Calculations on the band of the C-H stretch of CH3 bonded to Si (the higher in wavenumber of 2 such; one mode per cell) at the reacting site after the step SiMe3Cl → SiMe3* + Cl* on clean alpha-Al₂O₃ (0001) (in-plane cell area of 1.4 nm²) with r2SCAN+rVV10 (remark: other bonds also changed, which the equation doesn't show; the product may have lower forms) yield a mean length of the stretching bonds of 1.098 Å and a Cartesian force constant between the bond's two atoms (along the bond) of 29.6 eV/Å². Calculations on the band of the Si-O stretch of O bonded to Hf and Si (mixed with the Si-O stretch of OH bonded to Si; antisymmetric Hf-O stretch of O bonded to Hf and Si; the lower in wavenumber of 2 such; one mode per cell) at the reacting site after the step O-H* + O-HfBr3* → (O)2HfBr2* + HBr (earlier: HfBr4 binds at O-H and loses Br as HBr) on amorphous SiO2 with 4.1 OH per nm² (1.5 nm² cell) with r2SCAN+rVV10 (remark: one small patch, and a learned potential made the glass; the product may have lower forms) yield a mean length of the stretching bonds of 1.616 Å, a Cartesian force constant between the bond's two atoms (along the bond) of 24.7 eV/Å² and a share of the named motion in the band of 44 %. With rev-vdW-DF2, we obtain for the band of the O-H stretch of OH bonded to Si (3 modes per cell) at the reacting site after the step O-H* + HfCl4 → O-HfCl3* + HCl on Si(111) with each topmost Si atom capped by a single OH group (in-plane cell area of 1.2 nm²) (remark: an idealized termination; the product may have lower forms) a mean length of the stretching bonds of 0.975 Å. With DFT-PBEsol, we obtain for the band of the symmetric C-H stretch of CH3 bonded to C (6 modes per cell) at the reacting site after the step N-H* + Mo(NtBu)2(NMe2)2 → N-Mo(NtBu)2(NMe2)* + HNMe2 on (0001) surface of β-Si₃N₄ bearing 6.0 NH₂ and 6.0 NH per square nanometer (in-plane cell area of 1.5 nm²) (remark: the product may have lower forms) a mean length of the stretching bonds of 1.103 Å. With rev-vdW-DF2, we obtain for the band of the Pt-C stretch of CH3 bonded to two Mo and Pt (mixed with the Pt-C stretch of CH3 bonded to Pt; one mode per cell) at the reacting site after the step Pt(MeCp)Me3 → Pt(MeCp)Me2* + Me* on clean Mo(110) surface (in-plane cell area of 1.1 nm²) (remark: other bonds also changed, which the equation doesn't show; the product may have lower forms) a mean length of the stretching bonds of 2.109 Å. With DFT-PBEsol, we obtain for the band of the Hf-O stretch of O bonded to three Hf and Si (mixed with the skeletal bend at Si bonded to two Cl, two O and Si; one mode per cell) at the reacting site after the step O-H* + Si2Cl6 → O-Si(SiCl3)Cl2* + HCl (SiCl3 = trichlorosilyl) on hydroxylated m-HfO₂(1̄11) with 2.3 terminal and 2.3 bridging OH groups per nm² (in-plane cell area of 1.3 nm²) (remark: the product may have lower forms) a mean length of the stretching bonds of 2.330 Å. With rev-vdW-DF2, we obtain for the band of the Al-O stretch of O bonded to Al, C and Ga (mixed with the skeletal bend at O bonded to Al, C and Ga; one mode per cell) at the reacting site after the step O-AlMe(OiPr)* + H2O → O-Al(OH)(OiPr)* + CH4 (earlier: AlMe2(OiPr) monomer binds at O-H and loses Me as CH4) on OH-terminated amorphous InGaZnO₄ (6.9 OH nm⁻²) (in-plane cell area of 1.2 nm²) (remark: one small patch, and a learned potential made the glass; the product may have lower forms) a mean length of the stretching bonds of 1.852 Å.